Simulation summary

Mg3Tl4Al2 [C2/m, #12] by r2SCAN meta-GGA -> reflectance R at λ = 589 nm 83.95 %, refractive index at a wavelength of 589 nm 1.517, absorption index k at 589 nm 5.610, refractive index at a wavelength of 193 nm 0.208, absorption index k at 193 nm 1.773
cadmium hafnate [R-3, #148] by HSE06+BSE -> reflectance R at λ = 589 nm 13.90 %, refractive index at a wavelength of 589 nm 2.189
VCu5 [P2/m] by optPBE-vdW -> reflectance R at λ = 589 nm 62.49 %, refractive index at a wavelength of 589 nm 3.963, absorption index k at 589 nm 4.199, refractive index at a wavelength of 193 nm 1.039, absorption index k at 193 nm 2.035
TaAg3 [P4/mmm, #123] by GGA-PBEsol -> reflectance R at λ = 589 nm 58.54 %, absorption index k at 589 nm 3.550, refractive index at a wavelength of 193 nm 1.224
Pt2Ni3GeSi3 [Amm2, #38] by r2SCAN meta-GGA -> reflectance R at λ = 589 nm 56.42 %, refractive index at a wavelength of 589 nm 3.045, absorption index k at 589 nm 3.404, refractive index at a wavelength of 193 nm 1.897, absorption index k at 193 nm 2.287
Ti4P5 [I4/m, #87] by TPSS -> reflectance R at λ = 589 nm 51.25 %, refractive index at a wavelength of 589 nm 3.684, absorption index k at 589 nm 2.878, refractive index at a wavelength of 193 nm 1.595, absorption index k at 193 nm 2.035
Th3As4 [I-43d], Ge substituting for As, 1 in 16 by r2SCAN meta-GGA -> reflectance R at λ = 589 nm 42.60 %, refractive index at a wavelength of 589 nm 4.120, absorption index k at 589 nm 1.580, refractive index at a wavelength of 193 nm 1.763, absorption index k at 193 nm 2.628
B2 PtAl [Pm-3m] by GGA-PBEsol (remark: doubtful) -> reflectance R at λ = 589 nm 47.85 %, refractive index at a wavelength of 589 nm 2.186, absorption index k at 589 nm 2.572, refractive index at a wavelength of 193 nm 2.206
LaPd4Al3 [C2/m, #12] by GGA-PBEsol -> reflectance R at λ = 589 nm 62.68 %, refractive index at a wavelength of 589 nm 1.309, absorption index k at 589 nm 2.950, refractive index at a wavelength of 193 nm 1.464, absorption index k at 193 nm 1.657
PtAu3B4 [C222, #21] by GGA-PBEsol -> reflectance R at λ = 589 nm 34.87 %, refractive index at a wavelength of 589 nm 1.829, absorption index k at 589 nm 1.797, refractive index at a wavelength of 193 nm 1.775, absorption index k at 193 nm 1.684
Sc3Pd2PtSn3 [P-6, #174] by r2SCAN meta-GGA -> reflectance R at λ = 589 nm 53.72 %, refractive index at a wavelength of 589 nm 3.999, absorption index k at 589 nm 3.094, refractive index at a wavelength of 193 nm 1.470, absorption index k at 193 nm 2.208
CuC4N6 [P4_2/mnm, #136] by HSEsol -> reflectance R at λ = 589 nm 7.238 %, refractive index at a wavelength of 589 nm 1.736, absorption index k at 589 nm 0.000, refractive index at a wavelength of 193 nm 2.116, absorption index k at 193 nm 0.015
Sn2SeTe [I41/amd] by v2-sregTM -> reflectance R at λ = 589 nm 69.56 %, refractive index at a wavelength of 589 nm 4.051, absorption index k at 589 nm 5.266, refractive index at a wavelength of 193 nm 1.310, absorption index k at 193 nm 1.954
rock-salt lead(II) sulfide, Tl_Pb center, 1/16 substitution by GGA-PBEsol -> reflectance R at λ = 589 nm 48.95 %, refractive index at a wavelength of 589 nm 4.911, absorption index k at 589 nm 1.882, refractive index at a wavelength of 193 nm 0.991, absorption index k at 193 nm 1.616
BaInBi4 [F-43m, #216] by WC -> reflectance R at λ = 589 nm 65.84 %, refractive index at a wavelength of 589 nm 2.258, absorption index k at 589 nm 3.978, refractive index at a wavelength of 193 nm 0.592, absorption index k at 193 nm 1.822
MgHfN2 [Fdd2, #43] by HSE06+BSE -> reflectance R at λ = 589 nm 17.67 %, refractive index at a wavelength of 589 nm 2.450